Computed values

Q: What does PBEsol give for NbCu2 [P6/mmm, no. 191] (remark: doubtful)?
A: The density of states within about 0.4 eV of the Fermi level is 0.311 states/eV per atom.

Q: What does PET-MAD-S 1.6 (machine-learned potential) give for a (100)-oriented RaBe2P2 surface [I4/mmm, no. 139] (film thickness 9.4 Å)?
A: The surface energy is 0.83 J/m2.